First-principles data

Within DFT-r2SCAN, AgCu2F4 (C2/c) is found to have an elastic constant (C66) of 4.2 GPa.
tetragonal CIn2Ni6 (P4/mmm, no. 123) was studied in DFT-r2SCAN, where its elastic constant (C44) equals 65.7 GPa.
Within DFT-r2SCAN, orthorhombic AsHfV (Pnma, no. 62) is found to have an elastic constant (C13) of 36.9 GPa.
Ag4ZnPd3O8 (C2/m) was studied in DFT-r2SCAN, where its elastic constant (C44) equals 11.3 GPa, its elastic constant (C15) equals 3.5 GPa, its elastic constant (C25) equals 3.4 GPa and its elastic constant (C35) equals 8.0 GPa.
La2PtGe3 (Pmm2) was studied in DFT-r2SCAN, where its elastic constant (C12) equals 43.7 GPa, its elastic constant (C22) equals 160 GPa and its elastic constant (C23) equals 78.6 GPa.
Within DFT-r2SCAN, tetragonal As3InNi4Sr2 (P-4m2, no. 115) is found to have an elastic constant (C44) of 42.7 GPa.
orthorhombic La2MnRh2 (Immm, no. 71) was studied in DFT-r2SCAN, where its elastic constant (C55) equals 6.3 GPa.
triclinic CoMn2N4Ru (P1, no. 1) was studied in DFT-r2SCAN, where its elastic constant (C14) equals 2.4 GPa.